Computed values

According to optB88-vdW//r²SCAN+rVV10, tetrakis(dimethylamido)hafnium adsorbed on a full inhibitor layer of benzotriazole (bound by benzotriazole + NH2* → C6H4N3* + NH3; 3.4 per nm²), less one molecule per cell, on a-Si3N4 slab terminated by NH2 (4.3 nm⁻²) and NH (4.3 nm⁻²) (1.16 nm² cell) (remark: not checked against measurements; one patch of a glass that a learned potential made; the slab has a lower form) has a molecular adsorption energy (negative if bound) of -1.38 eV. According to r²SCAN+rVV10, (cyclopentadienyl)tris(dimethylamido)hafnium adsorbed on dehydrated amorphous SiO2 with 1.4 free OH groups per nm² and strained, exposed Si atoms (1.45 nm² cell) (remark: not checked against measurements; one patch of a glass that a learned potential made; the adsorbed molecule has a nearly broken bond; the slab has a lower form) has a molecular adsorption energy (negative if bound) of -3.59 eV. According to r²SCAN+rVV10, H2O adsorbed on a full inhibitor layer of acetylacetone (enol) (bound by Hacac → C5H7O2* + ½ H2; 2.7 per nm²) on Cu (111), bare (1.48 nm² cell) (remark: this method missed its lab check on layers' densities and losses; includes a rearrangement of the surface) has a molecular adsorption energy (negative if bound) of -0.76 eV. According to HSE06-D3(BJ)//r²SCAN+rVV10, H2 adsorbed on a full inhibitor layer of acetylacetone (enol) (bound by Hacac + OH* → C5H7O2* + H2O; 3.0 per nm²) on hydroxylated monoclinic ZrO2(-111), with 4.5 bridging OH per nm² (1.33 nm² cell) (remark: r2SCAN+rVV10 missed its lab check on layers' densities and losses) has a molecular adsorption energy (negative if bound) of -0.04 eV. At the optB88-vdW//r²SCAN+rVV10 level, (diisopropylamino)silane adsorbed on a full inhibitor layer of butanethiol (bound by BuSH → C4H9S* + ½ H2; 5.9 per nm²), less one molecule per cell, on Mo (110), bare (1.54 nm² cell) (remark: not checked against measurements) shows a molecular adsorption energy (negative if bound) of -0.66 eV. At the rev-vdW-DF2//r²SCAN+rVV10 level, MoCl5 adsorbed on a full inhibitor layer of (dimethylamino)trimethylsilane (bound by SiMe3(NMe2) + H* → SiC3H9* + C2H7N; 3.4 per nm²), less one molecule per cell, on a-TiO2 with an OH site density of 4.1 sites/nm² (1.46 nm² cell) (remark: not checked against measurements; one patch of a glass that a learned potential made) shows a molecular adsorption energy (negative if bound) of -0.75 eV. At the rev-vdW-DF2//r²SCAN+rVV10 level, tricarbonyl(cycloheptatriene)molybdenum adsorbed on a full inhibitor layer of aniline (bound by aniline → C6H6N* + ½ H2; 2.0 per nm²) on bare W(110) (1.48 nm² cell) (remark: not checked against measurements) shows a molecular adsorption energy (negative if bound) of -0.87 eV. At the optB88-vdW//r²SCAN+rVV10 level, bis(ethylcyclopentadienyl)ruthenium adsorbed on a full inhibitor layer of 2,2,6,6-tetramethyl-3,5-heptanedione (enol) (bound by Hthd → C11H19O2* + ½ H2; 1.9 per nm²), less one molecule per cell, on bare Ru(0001) (1.57 nm² cell) (remark: not checked against measurements; the inhibitors move aside, over an unknown barrier) shows a molecular adsorption energy (negative if bound) of -1.21 eV. At the rev-vdW-DF2//r²SCAN+rVV10 level, tetrakis(dimethylamido)hafnium adsorbed on a full inhibitor layer of trimethoxy(propyl)silane (bound by Si(nPr)(OMe)3 + H* → SiC5H13O2* + CH4O; 1.8 per nm²) on TiN(111) capped by 1 ML O in the next-layer N positions, with one in three O bearing H (1.62 nm² cell) (remark: not checked against measurements) shows a molecular adsorption energy (negative if bound) of -0.80 eV. According to rev-vdW-DF2//r²SCAN+rVV10, tricarbonyl(trimethylenemethane)ruthenium adsorbed on a full inhibitor layer of bis(dimethylamino)dimethylsilane (bound by SiMe2(NMe2)2 → SiC6H17N2* + ½ H2; 0.7 per nm²) on bare Co(0001) (1.47 nm² cell) (remark: not checked against measurements) has a molecular adsorption energy (negative if bound) of -2.17 eV. According to r²SCAN+rVV10, tetrakis(dimethylamido)hafnium adsorbed on a full inhibitor layer of ethanol (bound by EtOH + OH* → C2H5O* + H2O; 5.4 per nm²) on amorphous Al2O3 with 7.2 OH per nm² (1.11 nm² cell) (remark: not checked against measurements; one patch of a glass that a learned potential made; the slab has a lower form) has a molecular adsorption energy (negative if bound) of -0.82 eV. At the rev-vdW-DF2//r²SCAN+rVV10 level, methylsilane adsorbed on p(2×2) asymmetric-dimer structure of clean Si0.5Ge0.5(100) (1.22 nm² cell) (remark: not checked against measurements; one random arrangement of the alloy) shows a molecular adsorption energy (negative if bound) of -0.50 eV. According to HSE06-D3(BJ)//r²SCAN+rVV10, tetraisopropoxohafnium adsorbed on amorphous MoO3 with 4.1 OH/nm² (model of the native oxide on Mo) (1.46 nm² cell) (remark: not checked against measurements; includes a rearrangement of the surface; one patch of a glass that a learned potential made) has a molecular adsorption energy (negative if bound) of -1.85 eV. At the r²SCAN+rVV10 level, acetylacetone (enol) adsorbed on native oxide of tungsten, modeled as amorphous WO3 with 4.1 OH per nm² (1.46 nm² cell) (remark: not checked against measurements; one patch of a glass that a learned potential made) shows a molecular adsorption energy (negative if bound) of -1.13 eV. According to optB88-vdW//r²SCAN+rVV10, (1-ethyl-1,4-cyclohexadiene)(ethylbenzene)ruthenium adsorbed on Cu2O(100) with bridging OH at an areal density of 5.6/nm², standing in for copper's native oxide (1.43 nm² cell) (remark: not checked against measurements; crowded by its periodic images) has a molecular adsorption energy (negative if bound) of -1.23 eV. At the rev-vdW-DF2//r²SCAN+rVV10 level, tricarbonyl(trimethylenemethane)ruthenium adsorbed on a full inhibitor layer of aniline (bound by aniline → aniline*; 1.8 per nm²) on Pt (111), bare (1.67 nm² cell) (remark: not checked against measurements; it binds more strongly between the inhibitors) shows a molecular adsorption energy (negative if bound) of -0.57 eV. According to optB88-vdW//r²SCAN+rVV10, MoO2Cl2 adsorbed on a full inhibitor layer of (dimethylamino)trimethylsilane (bound by SiMe3(NMe2) + H* → SiC3H9* + C2H7N; 2.5 per nm²), less one molecule per cell, on amorphous HfO2 with 6.7 OH per nm² (1.19 nm² cell) (remark: not checked against measurements; one patch of a glass that a learned potential made) has a molecular adsorption energy (negative if bound) of -1.47 eV.